Calculated properties

We ran harmonic transition-state theory on RPBE//rev-vdW-DF2 on the reaction Al(EtCp)I* → Al(EtCp)* + I* on Al/Co-terminated CoAl(110) (remark: an earlier saddle may be higher) and found that its log10 of the forward rate constant in s⁻¹ at 200 °C is 3.7, its log10 of the forward rate constant in s⁻¹ at 300 °C is 5.2, its log10 of the forward rate constant in s⁻¹ at 400 °C is 6.2 and its log10 of the backward rate constant in site⁻¹ s⁻¹ at 300 °C and unit coverages is -4.3.

When the reaction SiBr3N(CH3)2* → SiBr2N(CH3)2* + Br* on Si-terminated TaSi2(10-12) is calculated with harmonic transition-state theory on r2SCAN+rVV10//rev-vdW-DF2 (remark: the same calculation in rev-vdW-DF2 missed its lab check on barriers), the log10 of the forward rate constant in s⁻¹ at 200 °C is 6.3, the log10 of the forward rate constant in s⁻¹ at 300 °C is 7.4, the log10 of the forward rate constant in s⁻¹ at 400 °C is 8.1, the log10 of the backward rate constant in site⁻¹ s⁻¹ at 300 °C and unit coverages is -7.0 and the log10 of the probability of reaction per surface impingement from the gas at 300 °C is -4.4.